Task: estimate the HSE06 result for Si5C3Ge2 (space group I-4m2, tetragonal) (+1.6% biaxial strain in the (001) plane, other dimensions held).
Answer: density of states N(E) averaged over approximately EF ± 0.2 eV 0.084 states/eV per atom and avg. in-plane stress (+ = tension) 4.580 GPa

Task: estimate the PBEsol result for Pt2Ga2Al (space group P-3m1, trigonal).
Answer: frequency of the lowest Γ-point optical mode (negative values denote imaginary frequencies) 94.10 cm⁻¹, phonon-limited in-plane resistivity ρab at 300 K 9.274 uOhm cm, c-axis ρe-ph at 300 K 13.99 uOhm cm, electron-phonon coupling strength λ 0.266 and mean free path of electrons at 300 K 16.50 nm

Q: What does MACE-MPA-0 (machine-learned potential) give for Al2PSb (space group R3m) (+1.5% uniaxial strain along [0001])?
A: The frequency of the lowest Γ-point optical mode (negative values denote imaginary frequencies) is 48.41 cm⁻¹.

Task: estimate the PET-OMat-S (machine-learned potential) result for RbKCaSnO4 (space group P2/m, monoclinic) (+3% biaxial strain in the (001) plane, other dimensions held).
Answer: strain energy per atom 16.60 meV per atom and avg. in-plane stress (+ = tension) 5.203 GPa

Q: What does LDA give for pyrite-type SiN2?
A: The static dielectric constant is 11.

Task: estimate the r2SCAN result for Ca4AsSeSCl (space group I-4m2, tetragonal) (-0.5% uniaxial strain along [100]).
Answer: c lattice constant 11.86 Å, density 3.155 g/cm3, average nearest-neighbor distance ⟨dNN⟩ 2.869 Å, distance from selenium to the closest atom in its first coordination shell 2.906 Å, distance from Se to its farthest first-shell neighbor 3.042 Å and mean strain normal to the load axis 0.084 %

Q: What does SevenNet-l3i5 (machine-learned potential) give for ordered Hf0.5Ti0.5Se1.25S0.75 (space group P1, triclinic) (remark: doubtful: it includes the strain energy of another functional's geometry)?
A: The ΔHf is -1.3 eV/atom.

Q: What does HISS give for geikielite (MgTiO3) (+3% biaxial strain in the (11-20) plane)?
A: The calculated lowest direct bandgap is 5.926 eV.
In the lab, unstrained MgTiO3 (geikielite, R-3) shows a band gap of 3.7 eV.

Q: What does HSE06 give for ordered Sn0.1Ge0.3Si0.6 (space group Imm2, orthorhombic) (+3% biaxial strain in the (100) plane, other dimensions held)?
A: The calculated lowest direct bandgap is 0.560 eV, the strain energy per atom is 24.41 meV per atom and the avg. in-plane stress (+ = tension) is 5.520 GPa.

Q: What does r2SCAN give for ordered PtI0.75Br1.25 (space group P1, triclinic)?
A: The ΔHf is -0.4 eV/atom.

Q: What does AM05 give for YCo2Ge2 (space group I4/mmm, tetragonal)?
A: The V/N is 15 Å³ per atom.

Task: estimate the HSE06 result for ordered Mg0.5Hg0.25Zn0.25S (space group P3m1, trigonal) (at 1 GPa).
Answer: calculated lowest direct bandgap 2.177 eV

Q: What does optPBE-vdW give for VP (space group I4_1md, tetragonal)?
A: The calculated energy gap is 0.0 eV.

Task: estimate the MACE-MPA-0 (machine-learned potential) result for BeAg2SiS4 (space group I-42m, tetragonal).
Answer: K0 64 GPa

Q: What does HSE06 give for C15 NbCr2 (space group Fd-3m) (-1.2% uniaxial strain along [110]) (remark: without LO-TO splitting)?
A: The top zone-centre optical mode is 419 cm⁻¹.

Q: What does mBEEF give for Fe5Ir (space group C2/m)?
A: The total magnetic moment per atom is 2.4 μB/atom.